a C dangling bond (backed by three Si, a C adatom over a second-layer C) near the interface of nitrided SiO2 on the polar faces of 4H-SiC, 0.5 Å into the amorphous SiO2 from interface 1, the Si face, (0001), of 4H-SiC against nitrided SiO2, total charge +1, reaction: C-H → bare C + H in a nearby bond | HISS (remark: one path at one site in one model; the bonds that change differ from those named; an end point may not be fully relaxed; the path dips below its end; the same calculation in HSE06 missed its lab check) | energy of the final state relative to the neutral passivated site alone and a hole at the valence edge of 4H-SiC: 1.99 eV